Simulation summary

With r2SCAN+rVV10, we obtain for a free-standing (101) film of 4 cation layers cut from polar orthorhombic (Pca21) HfO2 (polar axis c, with 1 × (OH⁻ added on the positive face and H⁺ added on the negative face) per 36 Å² cell) (remark: not checked against measurements; the bare film is only metastable; sensitive to the arrangement of H) a shift in bulk-based ionization potential from the bare-slab value (averaged over both surfaces) of 0.02 eV.